First-principles data

We ran DFT-PBEsol on the B step (close-packed, with a triangular microfacet) on the (111) surface of CoSi2 (C1 (fluorite), unreconstructed, vicinal plane: (221), terrace: 10.8 Å wide with a complete Si-Co-Si top layer, step: one layer high and stoichiometric, edge: most stable in PBEsol at the centre of the chemical potential window, lowest coordination number: 6 (Co), site: Co with coordination number 6 within 2.76 Å) and found that its outward displacement from the bulk position normal to the vicinal surface is -0.01 Å, its average change from bulk in the lengths of bonds to neighboring atoms is -0.3 % and its εd − EF (occupied states only) is -1.94 eV. We ran DFT-r2SCAN on WSi2 (110) (space group I4/mmm) (C11b-type, relaxed 1×1 slab of thickness 15.9 Å, cleaved between layers 2.27 Å apart, each surface terminated by W and Si, W site at a depth of 0.15 Å from the outermost atom) and found that its atomic displacement along the outward surface normal from the bulk-truncated position is -0.12 Å, its lateral displacement relative to the bulk-terminated position is 0.00 Å, its QTAIM atomic charge is 0.02 e and its shortest W-Si interatomic distance is 2.492 Å. When the A step (close-packed, with a square microfacet) on the (111) surface of NiSi2 (fluorite structure, unreconstructed, terrace ending in a whole Si-Ni-Si layer, one layer high, from the vicinal (113) surface with terraces 5.5 Å wide, lowest-energy edge termination in PBEsol at midway chemical potentials, whose least coordinated atom is Si with 5 neighbours, stoichiometric, for the Si atom with 5 neighbours within 2.80 Å) is calculated with DFT-PBEsol, the outward displacement from the bulk position normal to the vicinal surface is -0.11 Å and the average change from bulk in the lengths of bonds to neighboring atoms is -1.9 %. We ran DFT-PBEsol on the open step along [11-2] on the (111) surface of Al (space group Fm-3m) (vicinal (243), 8.5 Å terraces, step height 1 ML, no reconstruction, Al site with CN = 11 for r_cut = 3.41 Å) and found that its outward displacement from the bulk position normal to the vicinal surface is 0.05 Å and its average change from bulk in the lengths of bonds to neighboring atoms is 0.2 %. We ran DFT-PBEsol on a kink in the B step (close-packed, with a triangular microfacet) on the (111) surface of Cu (space group Fm-3m) (unreconstructed, from the vicinal (17 19 9) surface with kinks 11.4 Å apart and terraces 7.3 Å wide, for the Cu atom with 8 neighbours within 3.03 Å) and found that its outward displacement from the bulk position normal to the vicinal surface is -0.08 Å, its average change from bulk in the lengths of bonds to neighboring atoms is -1.1 % and its εd − EF (occupied states only) is -2.51 eV. We ran DFT-PBEsol on the step along [1-11] on the (110) surface of RuAl (space group Pm-3m) (vicinal (5 4 -1), 10.9 Å terraces, step height 1 ML, no reconstruction, Ru site with CN = 8 for r_cut = 3.09 Å) and found that its outward displacement from the bulk position normal to the vicinal surface is -0.17 Å, its average change from bulk in the lengths of bonds to neighboring atoms is -2.7 % and its εd − EF (occupied states only) is -1.84 eV. When the step along [011] on the Al-ended (100) surface of NiAl (space group Pm-3m) (unreconstructed, one layer high, from the vicinal (5 -1 1) surface with terraces 10.1 Å wide, second lowest-energy edge termination in PBEsol at midway chemical potentials, whose least coordinated atom is Al with 6 neighbours, stoichiometric, for the Al atom with 6 neighbours within 2.98 Å) is calculated with DFT-PBEsol, the outward displacement from the bulk position normal to the vicinal surface is -0.20 Å and the average change from bulk in the lengths of bonds to neighboring atoms is -1.0 %. We ran DFT-PBEsol on the step along [1-10] on the (110) surface of MoSi2 (C11b structure, unreconstructed, one layer high, from the vicinal (2 2 -1) surface with terraces 15.6 Å wide, second lowest-energy edge termination in PBEsol at midway chemical potentials, whose least coordinated atom is Si with 5 neighbours, stoichiometric, for the Mo atom with 7 neighbours within 3.13 Å) and found that its outward displacement from the bulk position normal to the vicinal surface is -0.10 Å, its average change from bulk in the lengths of bonds to neighboring atoms is -2.4 % and its εd − EF (occupied states only) is -2.31 eV.